DFT results

amorphous In-Ga-Zn oxide (In:Ga:Zn = 2:3:1), O atom (bonded to 2 In and 1 Ga at 1.84 to 2.21 Å), defect-free, quenched sample 6 / LAK on r2SCAN geometries (remark: such values missed their lab check; a learned potential made the glass) / ¹⁷O quadrupole coupling C_Q (eQV_zz/h) 5.26 MHz
amorphous GaZnO_x (Ga/Zn = 5/1), O atom (bonded to 2 Ga; to 3 Ga without the defect; 2.42 Å from the defect) at an O vacancy (charge +2; the missing O was bonded to 3 Ga; nearest metals Ga at 1.9 Å, Ga at 2.8 Å, Ga at 2.9 Å, Ga at 3.1 Å and Ga at 3.6 Å) / r2SCAN meta-GGA (remark: such values missed their lab check; a learned potential made the glass; includes a lasting rearrangement of the glass) / ¹⁷O quadrupole coupling C_Q (eQV_zz/h) 5.63 MHz / quadrupole asymmetry parameter η 0.54
amorphous GaZnO_x (Ga/Zn = 2/1), O atom (bonded to 2 Ga and 1 Zn at 1.88 to 1.93 Å), defect-free, quenched sample 7 / LAK on r2SCAN geometries (remark: such values missed their lab check; a learned potential made the glass) / ¹⁷O quadrupole coupling C_Q (eQV_zz/h) 5.27 MHz
amorphous In-Zn oxide (In:Zn = 1:3), O atom (bonded to 2 In and 2 Zn; 2.56 Å from the defect) at an O vacancy holding one H (charge -1; as H on metal; the missing O was bonded to 1 In and 3 Zn; nearest metals In at 1.5 Å, Zn at 1.8 Å, Zn at 1.9 Å, Zn at 2.2 Å and In at 3.3 Å) / r2SCAN meta-GGA (remark: such values missed their lab check; a learned potential made the glass; it may ionize in a larger cell; metals trap two of the electrons, and in HSE06 such forms are almost never as stable as charge +1) / ¹⁷O quadrupole coupling C_Q (eQV_zz/h) -1.72 MHz / quadrupole asymmetry parameter η 0.29
amorphous InGaO_x (In/Ga = 1/5), O atom (bonded to 2 In and 1 Ga; 3.44 Å from the defect) at an O vacancy holding two H (charge +2; as one H on metal and a hydroxyl; the missing O was bonded to 3 Ga; nearest metals Ga at 1.8 Å, Ga at 2.1 Å, Ga at 2.1 Å, Ga at 3.1 Å and Ga at 3.6 Å) / LAK on r2SCAN geometries (remark: such values missed their lab check; a learned potential made the glass) / ¹⁷O quadrupole coupling C_Q (eQV_zz/h) 5.39 MHz
amorphous InZnO_x (In/Zn = 1/1), O atom (bonded to 3 In and 1 Zn; 3.03 Å from the defect) at an O vacancy holding one H (charge -1; as H on metal; the missing O was bonded to 1 In and 2 Zn; nearest metals Zn at 1.7 Å, In at 1.9 Å, Zn at 2.0 Å, Zn at 3.1 Å and Zn at 3.4 Å) / HSE06 on r2SCAN geometries (remark: such values missed their lab check; a learned potential made the glass; it may ionize in a larger cell; metals trap two of the electrons, and in HSE06 such forms are almost never as stable as charge +1) / ¹⁷O quadrupole coupling C_Q (eQV_zz/h) -2.38 MHz
amorphous Ga-Zn oxide (Ga:Zn = 1:1), O atom (bonded to 2 Ga and 2 Zn; to 2 Ga and 1 Zn without the defect; 3.11 Å from the defect) at interstitial H (charge -1; as a hydroxyl; nearest metals Zn at 2.2 Å, Zn at 2.4 Å, Ga at 2.5 Å, Ga at 3.0 Å and Ga at 3.0 Å) / LAK on r2SCAN geometries (remark: such values missed their lab check; a learned potential made the glass; metals trap two of the electrons; includes a lasting rearrangement of the glass) / ¹⁷O quadrupole coupling C_Q (eQV_zz/h) -2.98 MHz
amorphous InGaO_x (In/Ga = 3/1), O atom (bonded to 3 In and 1 Ga; 3.69 Å from the defect) at interstitial H (charge +1; as a hydroxyl; nearest metals Ga at 2.4 Å, In at 2.6 Å, In at 2.7 Å, In at 3.4 Å and In at 3.6 Å) / HSE06 on r2SCAN geometries (remark: such values missed their lab check; a learned potential made the glass) / ¹⁷O quadrupole coupling C_Q (eQV_zz/h) -2.57 MHz
amorphous InZnO_x (In/Zn = 2/1), O atom (bonded to 3 In and 1 Zn; 2.99 Å from the defect) at an O vacancy with one H 3.1 Å away (charge -1; as H on metal; the missing O was bonded to 3 In; the metals nearest to the vacant site are In at 1.5 Å, In at 2.1 Å, In at 2.4 Å, Zn at 2.4 Å and In at 3.6 Å) / r2SCAN meta-GGA (remark: such values missed their lab check; a learned potential made the glass; it may ionize in a larger cell; metals trap two of the electrons, and in HSE06 such forms are almost never as stable as charge +1; includes a lasting rearrangement of the glass) / ¹⁷O quadrupole coupling C_Q (eQV_zz/h) 2.24 MHz / quadrupole asymmetry parameter η 0.24
amorphous In-Ga-Zn oxide (In:Ga:Zn = 2:1:2), O atom (bonded to 1 Ga and 2 Zn; to 1 In, 1 Ga and 2 Zn without the defect; 2.99 Å from the defect) at an O vacancy holding one H (charge +1; as H on metal; the missing O was bonded to 3 In and 1 Zn; nearest metals In at 1.8 Å, Zn at 2.0 Å, In at 2.2 Å, Ga at 3.5 Å and Zn at 3.7 Å) / r2SCAN meta-GGA (remark: such values missed their lab check; a learned potential made the glass; includes a lasting rearrangement of the glass; the sign means little, as η is near 1) / ¹⁷O quadrupole coupling C_Q (eQV_zz/h) 2.25 MHz / quadrupole asymmetry parameter η 1
amorphous InZnO_x (In/Zn = 5/1), O atom (bonded to 3 In at 2.03 to 2.16 Å), defect-free, quenched sample 7 / r2SCAN with semicore states (remark: such values missed their lab check; a learned potential made the glass) / ¹⁷O quadrupole coupling C_Q (eQV_zz/h) 5.17 MHz
amorphous 2:1:3 indium-gallium-zinc oxide, O atom (bonded to 1 In, 1 Ga and 2 Zn; 2.80 Å from the defect) at an O vacancy holding one H (charge -1; as H on metal; the missing O was bonded to 2 In, 1 Ga and 1 Zn; nearest metals In at 1.8 Å, In at 2.2 Å, Ga at 2.4 Å, Zn at 2.8 Å and Zn at 3.4 Å) / LAK on r2SCAN geometries (remark: such values missed their lab check; a learned potential made the glass; it may ionize in a larger cell; metals trap two of the electrons, and in HSE06 such forms are almost never as stable as charge +1; includes a lasting rearrangement of the glass) / ¹⁷O quadrupole coupling C_Q (eQV_zz/h) 2.74 MHz